DFT results

Task: estimate the DFT-r2SCAN result for ZrIr₆Al [P4/mmm, tetragonal].
Answer: volume per atom 15 Å3/atom

Q: What does DFT (LDA) give for a two-dimensional (2D) nanosheet of GeBiSbS₄ (remark: doubtful)?
A: The E_vac − E_CBM is 6.2 eV.